Task: estimate the r2SCAN + SOC result for A15 Mo3Si [Pm-3n] (r2SCAN structure).
Answer: mean Fermi velocity 6.62 ×10⁵ m/s

Task: estimate the r2SCAN+rVV10 result for an m-HfO2 (010) slab in vacuum (P21/c, 6 cation layers) (with 2 × (O added as a peroxide) on each face per 26 Å² cell) (remark: the same calculation in HSE06 missed its lab check; the k-mesh can miss a band edge).
Answer: ionisation energy (from the bulk band edge, mean of both faces) 8.16 eV